## monoclinic Y2IrGe2 (space group C2/m)
r²SCAN results
real dielectric function ε1(633 nm): 6.8
ε″(633 nm): 16

## Mg2TiZn6 (space group P6/mmm)
r²SCAN results
real dielectric function ε1(633 nm): -9.7
ε″(633 nm): 26

## tetragonal BaPrMn2O5 (space group P4/mmm)
r2SCAN+U results
real dielectric function ε1(633 nm): 3.5
ε″(633 nm): 0.19

## Mg3Ir2Ga9 (space group Immm)
r²SCAN results
real dielectric function ε1(633 nm): 0.42
ε″(633 nm): 28

## rhombohedral ordered ZnIn0.5Al0.5 (space group R-3m)
r²SCAN results
real dielectric function ε1(633 nm): -26
ε″(633 nm): 41

## trigonal Sc3ZrC2Te2 (space group P3m1)
r²SCAN results
real dielectric function ε1(633 nm): 8.6
ε″(633 nm): 13

## cubic AgPd2S4 (space group Fd-3m)
r²SCAN results
real dielectric function ε1(633 nm): 8.5
ε″(633 nm): 17

## tetragonal Mn3Rh4Ge (space group I4/mmm)
r²SCAN results
real dielectric function ε1(633 nm): 1.1
ε″(633 nm): 19

## Ca3RhAg2 (space group Cmmm)
r²SCAN results
real dielectric function ε1(633 nm): -11
ε″(633 nm): 9.3

## antiperovskite Fe3SnN (space group Pm-3m)
r²SCAN results
real dielectric function ε1(633 nm): 1.7
ε″(633 nm): 19

## hexagonal Nb4SnB2As (space group P-6m2)
r²SCAN results
real dielectric function ε1(633 nm): 4.3
ε″(633 nm): 21

## tetragonal Y4MgIn3 (space group I4/mmm)
r²SCAN results
real dielectric function ε1(633 nm): -3.2
ε″(633 nm): 25

## tetragonal Y2MgIr4Ga3 (space group P-4m2)
r²SCAN results
real dielectric function ε1(633 nm): 2.6
ε″(633 nm): 23

## rhombohedral Ca2PdSi (space group R3m)
r2SCAN+rVV10 results
real dielectric function ε1(633 nm): -5.9
ε″(633 nm): 5.3

## orthorhombic Sc2Ni3Zn4 (space group Fmmm)
r²SCAN results
real dielectric function ε1(633 nm): -11
ε″(633 nm): 22

## rhombohedral Nb3V8Pt (space group R3m)
r²SCAN results
real dielectric function ε1(633 nm): -0.95
ε″(633 nm): 34

## monoclinic Ba2Ca3Rh2 (space group C2/m)
r²SCAN results
real dielectric function ε1(633 nm): -0.29
ε″(633 nm): 16

## hexagonal Co3Ni (space group P63/mmc)
r²SCAN results
real dielectric function ε1(633 nm): -13
ε″(633 nm): 38

## orthorhombic Hf3InC (space group Cmcm)
r²SCAN results
real dielectric function ε1(633 nm): 7.7
ε″(633 nm): 18

## rock-salt americium mononitride
r²SCAN results
real dielectric function ε1(633 nm): 2.8
ε″(633 nm): 4.0

## trigonal HfNiCuAl (space group P-3m1)
r²SCAN results
real dielectric function ε1(633 nm): 7.9
ε″(633 nm): 16

## tetragonal SrRh4Zn8 (space group I4/mmm)
r²SCAN results
real dielectric function ε1(633 nm): -3.7
ε″(633 nm): 12

## tetragonal La2Ir4ZnGa3 (space group P-4m2)
r²SCAN results
real dielectric function ε1(633 nm): 1.4
ε″(633 nm): 23

## orthorhombic La4Au3Ga (space group Pmm2)
r²SCAN results
real dielectric function ε1(633 nm): -6.9
ε″(633 nm): 16